{"formula": "rearranged form of fluorinated rutile TiO2(110), with terminal F and bridging F, after adsorbing 3.5 HF per nm²", "case": "reaction HF(g) → HF(surface, split or whole), 1.15 nm² cell", "xc": "rev-vdW-DF2//r2SCAN+rVV10", "remark": "not checked against measurements; a rebuilt layer, which a real surface needn't reach; sensitive to the slab's thickness", "mean reaction energy (from zero up to this coverage) [eV]": -0.83, "mean reaction energy (from 1.7 per nm² up to this coverage) [eV]": -0.82}